Calculated properties

ZnO(0001) (wurtzite, hydroxylated, 5.6 bridging OH/nm²), N atom (in C6H6N; bonded to H and C, and to Zn of the surface) of the adsorbed product of the step OH* + aniline → NHPh* + H2O, at a coverage of 0.92/nm² | r2SCAN ΔSCF on r2SCAN+rVV10 geometries (remark: the slab has an unscreened polarization field; the slab's own field lowers the top's lines by roughly 0.2 eV against the substrate's; the product may have lower forms) | N 1s core ionization energy (relative to the vacuum level of the surface with no adsorbate, calibrated using one experimental peak): 400.84 eV
extra H2O (molecular or dissociated to form two hydroxyls) in amorphous InGaZnO<sub>4</sub>, Fermi level at the conduction band minimum, against water vapour | HISS (remark: a learned potential made the glass; not checked against measurements, and a related check on crystals missed; without dispersion) | standard deviation over sites beside voids of the formation energy (charge 0, as two hydroxyls): 0.38 eV | standard deviation over sites beside voids of the formation energy (charge 0, as a whole molecule): 0.25 eV
amorphous HfO<sub>2</sub> with 6.7 OH per 100 Å² of surface, reaction Ru(tmm)(CO)3 → Ru(tmm)(CO)2* + CO (Ru(tmm)(CO)3 = tricarbonyl(trimethylenemethane)ruthenium) at a full inhibitor layer of (dimethylamino)trimethylsilane (bound by SiMe3(NMe2) + H* → SiC3H9* + C2H7N; 2.5 per nm²), 1.19 nm² supercell | optB88-vdW//r2SCAN+rVV10 (remark: not checked against measurements; one patch of a glass that a learned potential made) | reaction energy before product desorption, relative to the separated reactants: 1.56 eV
freestanding (110)-oriented rutile GeO<sub>2</sub> (P42/mnm) film 4 cation layers thick, 2×1 cell, with 2 × (O replaced by 2 F) on each face per 36 Å² cell | r2SCAN+rVV10 (remark: not checked against measurements; the k-mesh can miss a band edge) | ionisation potential averaged over the two faces: 9.75 eV | E<sub>vac</sub> − E<sub>CBM</sub> averaged over both faces: 7.06 eV | theoretical band-gap energy (counting any surface states): 2.69 eV